We ran DFT (r2SCAN) on SmPdAg$_{2}$ in #123 and found that its formation enthalpy is -0.32 eV/atom.

When ordered Cu$_{3}$Ga$_{0.5}$Al$_{0.5}$ in #225 is calculated with DFT (r2SCAN), the formation enthalpy is -0.14 eV/atom.

When ordered AgI$_{0.5}$Br$_{0.5}$ in #141 is calculated with r2SCAN+rVV10, the formation enthalpy is -0.34 eV/atom.

As measured, Bi2O3 (P21/c) has a formation enthalpy of -573.9 kJ/mol. When Bi$_{2}$O$_{3}$ in #139 is calculated with r2SCAN+rVV10, the formation enthalpy is -1.06 eV/atom.

We ran DFT (r2SCAN) on HfPd2Au in I4/mmm and found that its formation enthalpy is -0.76 eV/atom.

When PdCuZn$_{2}$ in #123 is calculated with DFT (r2SCAN), the formation enthalpy is -0.33 eV/atom.

When CsLa$_{4}$Sb$_{2}$ in #123 is calculated with DFT (PBE), the formation enthalpy is -0.63 eV/atom.

When Ca2ZrS4 in Imma is calculated with DFT (r2SCAN), the formation enthalpy is -2.07 eV/atom.

We ran r2SCAN+rVV10 on YCuSe$_{2}$ in #10 and found that its formation enthalpy is -1.42 eV/atom.

When Li$_{2}$Ba$_{3}$HfSi$_{3}$ in #59 is calculated with r2SCAN+rVV10, the formation enthalpy is -0.46 eV/atom.

We ran DFT (r2SCAN) on MoNi$_{2}$P$_{3}$ in #187 and found that its formation enthalpy is -0.55 eV/atom.

When BaAuIn in #62 is calculated with DFT (r2SCAN), the formation enthalpy is -0.72 eV/atom.

We ran HSE06+D3 on Ga2Te2Se in Imm2 and found that its formation enthalpy is -0.47 eV/atom.

We ran DFT (r2SCAN) on Cs$_{2}$Li$_{3}$InO$_{4}$ in #72 and found that its formation enthalpy is -1.74 eV/atom.

When RhSi (P213) is measured, the formation enthalpy is -122.17 kJ/mol. When RhSi in #62 is calculated with DFT (r2SCAN), the formation enthalpy is -0.85 eV/atom.

When Tl$_{3}$AsSe$_{4}$ in #217 is calculated with DFT (r2SCAN), the formation enthalpy is -0.32 eV/atom.

We ran DFT (r2SCAN) on MgB$_{2}$H$_{2}$F$_{6}$ in #148 and found that its formation enthalpy is -2.53 eV/atom.

When Tl$_{3}$GaS$_{3}$ in #36 (nonmagnetic calculation) is calculated with optB86b-vdW, the formation enthalpy is -0.52 eV/atom.

When Pt$_{2}$TiSn in #225 is calculated with r2SCAN+rVV10, the formation enthalpy is -0.66 eV/atom.

We ran DFT (r2SCAN) on LuNiGa$_{4}$H in #63 (nonmagnetic calculation) and found that its formation enthalpy is -0.34 eV/atom.

When CsLi$_{4}$Pb$_{2}$Cl$_{13}$ in #2 is calculated with DFT (r2SCAN), the formation enthalpy is -1.49 eV/atom.

When CsRh$_{2}$BiSb in #107 is calculated with DFT (PBE), the formation enthalpy is -0.36 eV/atom.

When Be4TeSe3 in R3m is calculated with vdW-DF-cx, the formation enthalpy is -0.68 eV/atom.

We ran DFT (PBE) on LiBaN in #194 and found that its formation enthalpy is -0.22 eV/atom.

We ran DFT (PBEsol) on W$_{4}$TcP$_{5}$ in #8 and found that its formation enthalpy is -0.51 eV/atom.

We ran r2SCAN+rVV10 on Hf2Se in P-3m1 and found that its formation enthalpy is -0.89 eV/atom.

We ran r2SCAN+rVV10 on Ra$_{3}$SiO in #62 and found that its formation enthalpy is -1.25 eV/atom.

When CaRuSiH in #129 is calculated with r2SCAN+rVV10, the formation enthalpy is -0.63 eV/atom.

We ran DFT (r2SCAN) on YAcUO$_{6}$ in #156 and found that its formation enthalpy is -3.65 eV/atom.

We ran r2SCAN+rVV10 on PtTe in #166 and found that its formation enthalpy is -0.37 eV/atom.

When Th$_{2}$GaAs in #166 is calculated with DFT (r2SCAN), the formation enthalpy is -0.99 eV/atom.

When Cs3Mg(PH2)2(PO4) in P-1 is calculated with DFT (r2SCAN), the formation enthalpy is -1.46 eV/atom.